Computed values

Crystal	Space group	Method	Result
In3AlAsSb3	R3m	PBEsol	isotropic shear modulus μ (Hill approximation) 23.17 GPa; isotropic Young's modulus in the Voigt–Reuss–Hill (VRH) scheme 59.84 GPa; C11 82.50 GPa; C12 32.63 GPa; C13 27.48 GPa; C33 89.55 GPa
ordered AlP₀.₂Sb₀.₈	R3m	PBEsol	K_0 58 GPa